SG4 gives Y substituting for Sc in ScAu2Zn in Fm-3m (1 in 8) a density of states N(E) averaged over approximately E_F ± 0.4 eV of 0.460 states/eV per atom.
optB88-vdW gives eitelite Na2MgC2O6 a calculated largest spacing between adjacent energy levels near the Fermi level of 4.495 eV and a calculated energy gap between occupied and unoccupied states of 4.495 eV.